Computed values

With LAK on r2SCAN geometries, we obtain for an O atom (bonded to 2 Ga and 1 Zn; 2.82 Å from the defect) at an O vacancy holding one H (charge +1; as H on metal; the missing O was bonded to 3 Ga; nearest metals Ga at 1.8 Å, Ga at 1.9 Å, Ga at 2.5 Å, Zn at 3.4 Å and Zn at 3.6 Å) in amorphous gallium-zinc oxide (1:2 Ga:Zn) (remark: such values missed their lab check; a learned potential made the glass; includes a lasting rearrangement of the glass) a ¹⁷O QCC (C_Q) of 5.73 MHz. With harmonic transition-state theory on optB88-vdW//rev-vdW-DF2, we obtain for the reaction cyclo[C(CH₃)CHCCHCH]* → cyclo[C(CH₂)CHCCHCH]* + H* on Al-terminated D023-ZrAl₃(110) (remark: the same calculation in rev-vdW-DF2 missed its lab check on barriers) a decadic logarithm of the forward rate coefficient in s⁻¹ at 200 °C of 1.7, a decadic logarithm of the forward rate coefficient in s⁻¹ at 300 °C of 3.5, a decadic logarithm of the forward rate coefficient in s⁻¹ at 400 °C of 4.8 and a log10 of the site-normalized backward rate constant in s⁻¹ at unit coverages, 300 °C of 6.2. With r2SCAN+rVV10, we obtain for the band of the Si-N stretch of NH2 bonded to Si (mixed with the motion of the slab's own bonds; one mode per cell) at the reacting site after the step N-HfCl2(NH2)* + NH3 → N-HfCl(NH2)2* + HCl (earlier: HfCl4 binds at N-H and loses Cl as HCl, then NH3 replaces the grafted group's Cl with NH2, releasing HCl) on β-Si3N4(0001) with 6.0 NH2 and 6.0 NH per nm² (1.5 nm² cell) (remark: such values missed their lab check in r2SCAN+rVV10; the product may have lower forms; less sure, as it couples to atoms that were held) a band position (harmonic approximation) of 826 cm^-1 and a harmonic frequency with H replaced by D of 795 cm^-1. With hybrid DFT (HSE06), we obtain for a copper dopant on a magnesium site in ordered Mg₀.₇₅Cd₀.₂₅Te (P-43m) (ordered alloy) (remark: a charge may not be stable; this method missed its lab check) a highest stable charge q of 1 e. Calculations on the etch step (*O)SiF3 + HF(g) → *OH + SiF4(g) (HF breaking the last Si-O back bond; once the site has reacted with 2 HF) on α-quartz SiO₂(10-10) with a vicinal silanol density of 7.6 nm⁻² (simulation box with 1.31 nm² in-plane area) with transition-state theory on r2SCAN+rVV10 (remark: this method missed its lab check on barriers) yield a log₁₀ of the barrier-crossing rate (s⁻¹ per free site) from the gas phase at 250 °C and 1 Torr of -3.6, a log₁₀ of the barrier-crossing rate (s⁻¹ per free site) from the gas phase at 600 °C and 1 Torr of -1.3, a log10 of the rate constant in s⁻¹ for passage from the adsorbed state through the TS at 25 °C of -7.8, a log10 of the rate constant in s⁻¹ for passage from the adsorbed state through the TS at 250 °C of 0.8 and a log10 of the rate constant in s⁻¹ for passage from the adsorbed state through the TS at 600 °C of 5.4. Calculations on tetragonal (P4mm) PbTiO₃(001) sandwiched between short-circuited Pt(001) electrodes (17 cation planes thick, ending in PbO, fcc Pt strained to fit the film, abrupt single-domain model, with Ba in place of all the outermost cations at its top interface, polarized away from the top interface, at the interface that the polarization points away from) with r2SCAN+rVV10 (remark: not checked against measurements) yield a film–electrode spacing, measured from the outermost cations to the first electrode plane of 2.91 Å, a rumpling of the electrode's first atomic plane of 0.38 Å, a net Bader charge on the half of the electrode adjacent to the interface of 0.81 e/nm², a Bader atomic charge averaged over the film's outermost O atoms of -1.06 e and a greatest out-of-plane protrusion of the film's O atoms past its interfacial cation layer of 0.75 Å. With rev-vdW-DF2, we obtain for the reaction H2* → 2 H* on Si-terminated C54-TiSi2(111) precovered with 10.3 Cl per nm² (slab area 1.36 × 10⁻¹⁴ cm² per cell) (remark: the layer has a lower arrangement that the search missed; the barrier may be far too high, as the path may not begin at the reactant's lowest pose; the surface itself rearranges; counts from the reactant's rearranged layer; the top may be too high, as its layer is in a higher form than the reactant's; may include a further rebuilding of the surface) a length of the breaking H-H bond at the TS of 1.14 Å, a TS imaginary mode frequency with a frozen slab (absolute value) of 825 cm^-1, a q_Bader(ads) at the TS of -0.46 e and a zero-point vibrational energy correction to the forward reaction barrier of 0.01 eV. With HSE06 on r2SCAN geometries, we obtain for an O atom (bonded to 1 In and 3 Ga; to 1 In and 2 Ga without the defect; 3.87 Å from the defect) at an O vacancy (charge 0; the missing O was bonded to 1 In and 2 Ga; nearest metals In at 1.6 Å, Ga at 1.7 Å, Ga at 2.4 Å, Ga at 3.2 Å and Ga at 3.7 Å) in amorphous indium-gallium oxide (1:2 In:Ga) (remark: such values missed their lab check; a learned potential made the glass) a ¹⁷O QCC (C_Q) of 2.70 MHz.